First-principles data

We ran rev-vdW-DF2 on one Y atom on free-standing monolayer 1H-TaS2 with O in place of one S of the upper face (remark: not checked against measurements) and found that its barrier to pass through the sheet from where it lands (from above) is 4.44 eV and its barrier to pass through the sheet from where it lands (from below) is 3.84 eV.
We ran r2SCAN+rVV10 on ZrCl4 adsorbed on bare θ-TaN(0001), ending in Ta (coverage 1.12 per nm², intact) (remark: partly dissociated, with a bond stretched by over 18%; the surface is metastable, as it has a lower form; at best metastable, as a reacted form is lower in r2SCAN+rVV10) and found that its deformation energy of the surface is 0.22 eV, its deformation energy of the adsorbate is 2.98 eV, its interaction energy of the deformed adsorbate and surface is -7.33 eV, its nonlocal dispersion term of the adsorption energy is -0.83 eV, its zero-point energy change on adsorption is 0.03 eV and its highest harmonic wavenumber of the adsorbate is 363 cm-1.
We ran r²SCAN on an Cu atom inserted into amorphous Y2O3 (charge state -1, averaged over the lowest-energy site in each cell) (remark: a learned potential made the glass; charge or spin leaves the guest in some cells) and found that its Bader charge of Cu is 0.02 e and its net spin moment is 0 μB.
When Mn on a lattice site (Mn_Si) in c-elemental silicon (lowest-energy configuration for each charge state) is calculated with DD-r2SCAN, the transition level above valence band (-1/-2) is 1.03 eV, the pressure coefficient of the transition level's height above the valence band (-1/-2) is 7 meV/GPa and the pressure coefficient of the transition level's depth below the conduction band (-1/-2) is -24 meV/GPa.
When rock salt AlN with Zn on 25% of the cation sites and Ti on 25% of the cation sites (stress-free, one quasi-random Al24Zn12Ti12N48 cell) is calculated with GGA-PBEsol (remark: the same calculation in r2SCAN+rVV10 missed its lab check), the energy relative to the wurtzite phase is 155.7 meV per formula unit.
When the reaction NiCl2* → NiCl* + Cl* on Al/Ni-terminated NiAl(110) is calculated with optB88-vdW//rev-vdW-DF2 (remark: the same calculation in rev-vdW-DF2 missed its lab check), the activation barrier from the adsorbed reactant is 0.23 eV and the energy of the transition state relative to the gas-phase reactant is -2.86 eV.
We ran PBEsol ΔSCF on r2SCAN+rVV10 geometries on a C atom (bonded to H and 2 O) of intact adsorbed HCOOH on amorphous InGaZnO4 with 6.9 OH per nm² (coverage 0.86 per nm²) (remark: not checked against measurements; one small patch, and a learned potential made the glass; the surface is metastable, as it has a lower form; less sure, as electrons probably drifted into a level that the hole pulls down) and found that its core-level C 1s binding-energy shift (relative to C bonded to H and 2 O in gaseous HCOOH) is -1.90 eV.
We ran r²SCAN on V_O with added H near the a-Al2O3/a-SiO2 interface (in the amorphous Al2O3, 0.6 Å away from interface 1) (remark: one site in one model; a lower structure may be missing; the passivant doesn't stay bonded at the defect; includes a wider rearrangement of the stack; an unsure charge correction; its depth differs with its charge; not checked against measurements) and found that its binding energy (positive if bound) relative to a free H atom (Fermi level at the VBM of amorphous Al2O3) is 4.03 eV.
We ran r2SCAN+rVV10 on the band of the antisymmetric deformation of CH3 bonded to N (12 modes per cell) at the reacting site after the step Ge-H* + Hf(NMe2)4 → Ge-Hf(NMe2)3* + HNMe2 on H/Ge(100)-(2×1) at 1 ML coverage (one H on each dimerized Ge) (1.3 nm² per periodic cell) (remark: the product may have lower forms) and found that its harmonic wavenumber of the band's lowest mode is 1420 cm-1, its harmonic wavenumber of the band's highest mode is 1507 cm-1, its harmonic wavenumber (as seen by a field normal to the surface) is 1480 cm-1 and its harmonic wavenumber (as seen by a field parallel to the surface) is 1470 cm-1.
We ran LDA on r2SCAN+rVV10 geometries on a ferroelectric Pca2_1 Hf0.5Zr0.5O2(001) film sandwiched between Pt(110) electrodes under short-circuit conditions (8-cation-plane slab with ordered cations, fcc Pt epitaxially strained to the slab, atomically abrupt contacts, no domain walls, zero of polarization at cubic fluorite) (remark: not checked against measurements; the electrode is strained by up to 5.7%; an electrode reconstructed) and found that its out-of-plane electric field in the film (negative if it opposes the polarization) is 2.6 MV/cm.
When SiH4* on Ir(111) at an acac precoverage of 1.9 nm⁻² (1.61 nm² cell, acac: acetylacetonate) is calculated with rev-vdW-DF2 (remark: an adsorbed state may be short-lived; it may split as it lands), the Si-H bond length within the adsorbate is 1.49 Å.
When the reaction RuO4 → RuO4* (between the inhibitors) at a full inhibitor layer of aniline (bound by aniline → C6H6N* + ½ H2; 5.4 per nm²), less one molecule per cell, on bare Cu(111) (1.48 nm² cell) is calculated with r2SCAN+rVV10 (remark: not checked against measurements; the top may be a constrained point on the way into the layer), the transition-state energy (relative to the separated reactants) is 0.17 eV.